Within CCSD(T)//ωB97X-D3(BJ), the vapor-phase abstraction reaction of Al(CH₃)₂Cl with fluorine atoms producing Al(CH₂)(CH₃)Cl and HF is found to have a reaction enthalpy at 298 K of -155.2 kJ/mol.
Within ωB97M-V//ωB97X-D3(BJ), the vapor-phase conversion of Pt(CH₂CHCH₂)₂ into PtH(CH₂CHCH₂)₂(OH) via H₂O oxidative addition (remark: this method missed its lab check on transition metals' reaction enthalpies; the path may end in a higher isomer of the product) is found to have a reaction enthalpy at 298 K of 122.9 kJ/mol, a Gibbs energy of reaction at 100 °C and 1 bar of 179.9 kJ/mol, a Gibbs energy of reaction at 200 °C and 1 bar of 195.1 kJ/mol, a Gibbs energy of reaction at 300 °C and 1 bar of 210.2 kJ/mol and a Gibbs energy of reaction at 400 °C and 1 bar of 225.1 kJ/mol.
Within CCSD(T)//ωB97X-D3(BJ), the gas-phase protolysis In(CH3)I2 + HI → InI3 + CH4 is found to have a reaction enthalpy at 298 K of -142.0 kJ/mol.
Within PW6B95-D3(BJ)//ωB97X-D3(BJ), the protonolysis reaction VCl₄ + (CH₃)₂NNH₂ → V(CH₃N(CH₃)NH)Cl₃ + HCl in the gas phase (remark: the same calculation in ωB97M-V missed its lab check on transition metals' reaction enthalpies) is found to have a reaction enthalpy at 298 K of -40.1 kJ/mol.
Within PW6B95-D3(BJ)//ωB97X-D3(BJ), the addition channel of the gas-phase RuOF₄ + HF reaction leading to Ru(OH)F₅ (remark: not checked against measurements; spin-contaminated) is found to have a reaction enthalpy at 298 K of 76.0 kJ/mol.
the gas-phase reaction VOCl₃ + H₂O₂ → VO(OOH)Cl₂ + HCl was studied in CCSD(T)//ωB97X-D3(BJ) (remark: the same calculation in ωB97M-V missed its lab check on transition metals' reaction enthalpies), where its reaction enthalpy at 298 K equals -10.3 kJ/mol.
the gas-phase reaction Si(NH₂)(OCH₃)₃ + NH₃ → Si(NH₂)₂(OCH₃)₂ + CH₃OH was studied in r2SCAN-D4//ωB97X-D3(BJ), where its reaction enthalpy at 298 K equals 45.9 kJ/mol.
the vapor-phase conversion of Pt(PF₃)₃ into PtH(CH₃)(PF₃)₃ via CH₄ oxidative addition was studied in PW6B95-D3(BJ)//ωB97X-D3(BJ) (remark: the same calculation in ωB97M-V missed its lab check on transition metals' reaction enthalpies; the path may end in a higher isomer of the product), where its reaction enthalpy at 298 K equals 88.2 kJ/mol.
Within PBE0-D3(BJ)//ωB97X-D3(BJ), the gas-phase abstraction Co(EtCp)2 + OH → Co(cyclo[C(CH2CH2)CHCHCHCH])(EtCp) + H2O (remark: the same calculation in ωB97M-V missed its lab check on transition metals' reaction enthalpies; a species has a lower, rearranged form) is found to have a reaction enthalpy at 298 K of -70.8 kJ/mol.
the metathesis reaction ZrF₄ + SiCl₄ → ZrClF₃ + SiCl₃F in the gas phase was studied in ωB97M-V//ωB97X-D3(BJ) (remark: not checked against measurements), where its reaction enthalpy at 298 K equals -28.0 kJ/mol, its Gibbs energy of reaction at 100 °C and 1 bar equals -36.4 kJ/mol, its Gibbs energy of reaction at 200 °C and 1 bar equals -38.6 kJ/mol, its Gibbs energy of reaction at 300 °C and 1 bar equals -40.7 kJ/mol and its Gibbs energy of reaction at 400 °C and 1 bar equals -42.8 kJ/mol.
Within PBE0-D3(BJ)//ωB97X-D3(BJ), the gas-phase oxidative addition Cu(hfac) + HI → CuH(hfac)I (hfac: hexafluoroacetylacetonate) (remark: the same calculation in ωB97M-V missed its lab check on transition metals' reaction enthalpies; a species has a lower, rearranged form; a species is a high-lying triplet, not what would really form) is found to have a reaction enthalpy at 298 K of 100.7 kJ/mol.
Within PBE0-D3(BJ)//ωB97X-D3(BJ), the gas-phase protolysis SiF3OH + H2O → SiF2(OH)2 + HF is found to have a reaction enthalpy at 298 K of 31.8 kJ/mol.
Within PW6B95-D3(BJ)//ωB97X-D3(BJ), the gas-phase reaction SnHCl + H₂ → SnH₂ + HCl is found to have a reaction enthalpy at 298 K of 129.5 kJ/mol.
Within PBE0-D3(BJ)//ωB97X-D3(BJ), the gas-phase oxidative addition RhCp + H2S → RhHCp(SH) (remark: the same calculation in ωB97M-V missed its lab check on transition metals' reaction enthalpies) is found to have a reaction enthalpy at 298 K of -200.5 kJ/mol.
the gas-phase ligand exchange SiH(OCH3)3 + SiH4 → SiH2(OCH3)2 + SiH3OCH3 was studied in ωB97M-V//ωB97X-D3(BJ) (remark: not checked against measurements), where its reaction enthalpy at 298 K equals 36.4 kJ/mol, its Gibbs energy of reaction at 100 °C and 1 bar equals 27.6 kJ/mol, its Gibbs energy of reaction at 200 °C and 1 bar equals 24.7 kJ/mol, its Gibbs energy of reaction at 300 °C and 1 bar equals 21.8 kJ/mol and its Gibbs energy of reaction at 400 °C and 1 bar equals 18.7 kJ/mol.
Within PW6B95-D3(BJ)//ωB97X-D3(BJ), the gas-phase reaction Ti(CH₃O)Br₃ + CH₃OH → Ti(CH₃O)₂Br₂ + HBr (remark: the same calculation in ωB97M-V missed its lab check on transition metals' reaction enthalpies) is found to have a reaction enthalpy at 298 K of 3.0 kJ/mol.
Within PW6B95-D3(BJ)//ωB97X-D3(BJ), the gas-phase ligand exchange NiCl2 + Al(N(CH3)2)3 → Ni(N(CH3)2)Cl + Al(N(CH3)2)2Cl (remark: not checked against measurements) is found to have a reaction enthalpy at 298 K of -27.2 kJ/mol.
the gas-phase ligand exchange Ti(N(CH3)2)2Cl2 + Si2H6 → TiH(N(CH3)2)2Cl + SiH3SiH2Cl was studied in CCSD(T)//ωB97X-D3(BJ) (remark: not checked against measurements), where its reaction enthalpy at 298 K equals 113.0 kJ/mol.
the gas-phase ligand exchange MoH2(EtCp)2 + SiH3N(CH3)2 → MoH(N(CH3)2)(EtCp)2 + SiH4 was studied in r2SCAN-D4//ωB97X-D3(BJ) (remark: not checked against measurements), where its reaction enthalpy at 298 K equals 69.6 kJ/mol.
the vapor-phase conversion of RhCl(CO) into RhH(SH)Cl(CO) via H₂S oxidative addition was studied in PBE0-D3(BJ)//ωB97X-D3(BJ) (remark: the same calculation in ωB97M-V missed its lab check on transition metals' reaction enthalpies), where its reaction enthalpy at 298 K equals -105.2 kJ/mol.
the formation of Ni(SiCl₃)Cl from NiCl₂ and SiCl₂ via gas-phase insertion was studied in ωB97M-V//ωB97X-D3(BJ) (remark: this method missed its lab check on transition metals' reaction enthalpies; an atom bridges the metal and another atom in the product), where its reaction enthalpy at 298 K equals -124.9 kJ/mol, its Gibbs energy of reaction at 100 °C and 1 bar equals -62.7 kJ/mol, its Gibbs energy of reaction at 200 °C and 1 bar equals -45.8 kJ/mol, its Gibbs energy of reaction at 300 °C and 1 bar equals -29.1 kJ/mol and its Gibbs energy of reaction at 400 °C and 1 bar equals -12.5 kJ/mol.
the gas-phase reaction Ga(CH₃O)(CH₃)₂ + CH₃OH → Ga(CH₃O)₂(CH₃) + CH₄ was studied in PBE0-D3(BJ)//ωB97X-D3(BJ), where its reaction enthalpy at 298 K equals -68.1 kJ/mol.
Within CCSD(T)//ωB97X-D3(BJ), the gas-phase reaction In(NH₂)₂F + NH₃ → In(NH₂)₃ + HF is found to have a reaction enthalpy at 298 K of 55.4 kJ/mol.
Within r2SCAN-D4//ωB97X-D3(BJ), the gas-phase protolysis W(OH)F5 + H2O → W(OH)2F4 + HF (remark: the same calculation in ωB97M-V missed its lab check on transition metals' reaction enthalpies) is found to have a reaction enthalpy at 298 K of 24.1 kJ/mol.